Simulation summary

According to DFT (r2SCAN), a (1 1 0)-oriented surface of antifluorite Mg$_{2}$Ge (Fm$\bar{3}$m) (terminated by half a plane of Mg$_{2}$Ge, with Mg$_{2}$Ge beneath) has a direction-averaged surface stress (tensile positive) of 0.4 N/m.
At the DFT (r2SCAN) level, a (2 1 $\bar{1}$)-oriented surface of Pd$_{5}$Se (C2/m) (Pd-terminated, with Pd$_{3}$Se beneath) shows a direction-averaged surface stress (tensile positive) of 1.5 N/m.
At the DFT (r2SCAN) level, a (0 0 1)-oriented surface of Ba$_{3}$Ag$_{4}$Au$_{2}$ (C2/m) (Ag-terminated, with Ba beneath) shows a direction-averaged surface stress (tensile positive) of 0.4 N/m.
At the DFT (r2SCAN) level, the (111) surface of B2 ScRu (Pm-3m) (ending in half a plane of Ru over Sc) shows a direction-averaged surface stress (tensile positive) of 2.1 N/m.
According to DFT (r2SCAN), the (010) surface of La3Pd4Ge4 (Immm) (ending in La3Pd4Ge4 over La3Pd4Ge4) has a direction-averaged surface stress (tensile positive) of 0.9 N/m.
According to DFT (r2SCAN), a (310) slab of monoclinic TbNi2B2 (C2/c) (top layer NiB2, then Tb) has a direction-averaged surface stress (tensile positive) of 2.2 N/m.
At the DFT (r2SCAN) level, a (1 0 1)-oriented surface of LaAg$_{2}$Si$_{2}$ (I4/mmm) (terminated by half a plane of La, with Ag beneath) shows a direction-averaged surface stress (tensile positive) of 0.7 N/m.
At the DFT (r2SCAN) level, a (0 1 0)-oriented surface of CoGeTe (Pbca) (Ge-terminated, with Co beneath) shows a direction-averaged surface stress (tensile positive) of -0.8 N/m.
According to DFT (r2SCAN), the (111) surface of LuRh3B (Pm-3m) (ending in half a plane of B over LuRh3) has a direction-averaged surface stress (tensile positive) of 1.9 N/m.
According to DFT (r2SCAN), a (1 0 0)-oriented surface of Ru$_{2}$HfSi (Fm$\bar{3}$m) (terminated by half a plane of Ru, with HfSi beneath) has a direction-averaged surface stress (tensile positive) of 4.2 N/m.
According to r2SCAN+rVV10, a (0 0 1)-oriented surface of K$_{2}$MgCl$_{4}$ (I4/mmm) (Cl-terminated, with K beneath) has a direction-averaged surface stress (tensile positive) of 0.1 N/m.
According to DFT (r2SCAN), a (0 0 1)-oriented surface of LuSn$_{2}$ (Cmcm) (LuSn$_{2}$-terminated, with LuSn$_{2}$ beneath) has a direction-averaged surface stress (tensile positive) of 1.2 N/m.
At the DFT (r2SCAN) level, a (11$\bar{2}$4)-oriented surface of YbZnIn (P6$_{3}$/mmc) (YbZnIn-terminated, with YbZnIn beneath) shows a direction-averaged surface stress (tensile positive) of 0.2 N/m.
At the DFT (r2SCAN) level, a (0 1 1)-oriented surface of Ba$_{3}$(CO$_{3}$)Cl$_{4}$ (Pnma) (terminated by 2 Cl, with Ba beneath) shows a direction-averaged surface stress (tensile positive) of 0.2 N/m.
At the DFT (r2SCAN) level, a (1 0 1)-oriented surface of LiLa$_{2}$HO$_{3}$ (Immm) (terminated by half a plane of LiO, with O beneath) shows a direction-averaged surface stress (tensile positive) of -0.3 N/m.
According to DFT (r2SCAN), a (0001)-oriented surface of Ba$_{3}$NiIr$_{2}$O$_{9}$ (P6$_{3}$/mmc) (terminated by half a plane of Ni, with BaO$_{3}$ beneath) has a direction-averaged surface stress (tensile positive) of -0.6 N/m.
At the r2SCAN+rVV10 level, a (1 1 2)-oriented surface of TeSe (I4/mmm) (TeSe-terminated, with TeSe beneath) shows a direction-averaged surface stress (tensile positive) of 0.3 N/m.
At the r2SCAN+rVV10 level, a (0 0 1)-oriented surface of AgCu$_{2}$SbTe$_{4}$ (I$\bar{4}$2m) (terminated by half a plane of Cu, with 2 Te beneath) shows a direction-averaged surface stress (tensile positive) of 0.1 N/m.
According to DFT (r2SCAN), a (1 3 1)-oriented surface of Ti$_{5}$TaC$_{6}$ (C2/m) (Ti$_{5}$TaC$_{6}$-terminated, with Ti$_{5}$TaC$_{6}$ beneath) has a direction-averaged surface stress (tensile positive) of 3.7 N/m.
At the DFT (r2SCAN) level, a (1 1 1)-oriented surface of gamma′-Fe$_{3}$PdN (terminated by half a plane of N, with Fe$_{3}$Pd beneath) shows a direction-averaged surface stress (tensile positive) of 1.7 N/m.
According to DFT (r2SCAN), the (101) surface of GdCo2Si2 (I4/mmm) (ending in half a plane of Gd over Co) has a direction-averaged surface stress (tensile positive) of 0.5 N/m.
According to DFT (r2SCAN), a (10$\bar{1}$0)-oriented surface of SmCuSn (P6$_{3}$mc) (CuSn-terminated, with 2 Sm beneath) has a direction-averaged surface stress (tensile positive) of 0.3 N/m.
According to DFT (r2SCAN), a (1 0 0)-oriented surface of L21 AgAuZn$_{2}$ (terminated by half a plane of Zn, with AgAu beneath) has a direction-averaged surface stress (tensile positive) of 1.1 N/m.
According to DFT (r2SCAN), the (101) surface of Mn3Co4Ga (I4/mmm) (ending in half a plane of Ga over Co) has a direction-averaged surface stress (tensile positive) of -0.8 N/m.